Computed values

[r2SCAN meta-GGA] an O vacancy near the interface of amorphous La2O3 on amorphous SiO2, 0.8 Å into the amorphous La2O3 from interface 2, at a site bonded to 3 La + 1 Si (remark: one site in one model; the defect moves or rebonds away from this site; not converged with the cell's size; the same calculation in HSE06 missed its lab check): transition level above valence band of amorphous La2O3 (+1/0) = 1.55 eV
[HISS] hydrogen interstitial close to the amorphous La2O3/amorphous HfO2 interface, d = 5.3 Å from interface 2 into a-La2O3, first shell: 1 La / 1 O (charge +1), 3 La (charge -1) (remark: one site in one model; includes a wider rearrangement of the stack; the same calculation in HSE06 missed its lab check): transition level above valence band of amorphous La2O3 (+1/-1) = 3.41 eV